First-principles data

Within r²SCAN+SOC, ordered LaPdZn0.5Hg0.5Ga2 in C222, orthorhombic (remark: doubtful: the cell and its end members may not have kept one structure) is found to have a mixing energy relative to LaPdZnGa2 and LaPdHgGa2 in the I-4m2 structure of -4.225 meV/atom.